DFT results

Task: estimate the r2SCAN+rVV10 result for Pb2Cu3O2(NO3)2(SeO3)2 in Cmc2_1.
Answer: mean onsite force constant of the lead atoms 102 N/m, mean onsite force constant of the copper atoms 232 N/m, mean onsite force constant of the nitrogen atoms 900 N/m, mean onsite force constant of the selenium atoms 541 N/m and mean onsite force constant of the oxygen atoms 287 N/m